DFT results

When Cr3GeB4 (#187) is calculated with DFT-r2SCAN, the density is 6.04 g/cm³ and the states at Fermi level is 0.466 per eV per atom.
When BeTa2SiO8 (#119) is calculated with DFT-r2SCAN, the formation energy is -3.0 eV/atom.
When ScSbO4 (#13) (temperature: 300) is calculated with Boltzmann equation in r2SCAN, the mean lattice thermal conductivity at 300 K by the Boltzmann equation in r2SCAN is 15.87 W/(m K), the lattice thermal conductivity in its worst direction at 300 K by the Boltzmann equation in r2SCAN is 14.58 W/(m K), the ratio of the best direction's lattice thermal conductivity to the worst's at 300 K by the Boltzmann equation in r2SCAN is 1.24, the mean width of the phonons, as a share of their frequency, at 300 K by the Boltzmann equation in r2SCAN is 1.01 % and the share of the lattice thermal conductivity that is tunnelling between modes at 300 K by the Boltzmann equation in r2SCAN is 2.07 %.
When Ba3SnS (#62) is calculated with DFT-r2SCAN, the density is 4.44 g/cm³, the energy above competing phases is 31 meV/atom and the cohesive energy is 3.87 eV/atom.